First-principles data

polar orthorhombic (Pca21) Hf0.75Zr0.25O2, stress-free, one quasi-random Hf24Zr8O64 cell, single domain, axis 1 the long one and 3 along the polarization as counted from fluorite
functional: DFT-PBEsol
remark: not checked against measurements
d33: -2.1 pm/V
d31: -2.5 pm/V
d32: -2.1 pm/V
d15: -2.6 pm/V
d24: 7.9 pm/V
effective piezoelectric coefficient d33,f of a clamped film along c: -3.61 pm/V

NH$_2$NH adsorbed on Mo(110) with a precoverage of 12.5 NH nm⁻², surface cell area 1.12 nm²
functional: r²SCAN+rVV10//rev-vdW-DF2
remark: the same calculation in rev-vdW-DF2 missed its lab check on clean surfaces
formation energy with NH$_3$(g) and H$_2$(g) as reference states: 1.12 eV
ΔE$_{ads}$ relative to the clean surface (positive = weaker adsorption): 1.47 eV

anatase-phase TiO$_2$ in which 2 Y and 1 Mo replace Ti atoms in a cell of 8 formula units, minimum-energy configuration among those examined, no residual stress, sp. gr. P1, anatase parent-cell axes (a ≤ b), monodomain at constant strain and 0 K
functional: DFT-PBEsol
remark: the same calculation in r2SCAN+rVV10 missed its lab check; the anatase cell is partly reconstructed; the cell is polar, so this may be a frozen ferroelectric's response
lowest principal value of the static dielectric constant κ: 17.1
median eigenvalue of the static permittivity tensor ε$_s$: 32.7
static dielectric constant κ along the highest-permittivity principal axis: 54.5

a 2-atom Ni cluster on α-cristobalite SiO2(101) with 4.9 F per nm², unreacted with the surface
functional: rev-vdW-DF2
remark: the same calculation in r2SCAN+rVV10 missed its lab check; rests on an intact structure that is metastable against reacting with the surface; the flat form isn't level
energy of the heaped or upright form less the flat-lying form: 0.02 eV